DFT-r2SCAN run on Mg4Nb2O9(0001) in P-3c1 finished: ionization energy = 5.70 eV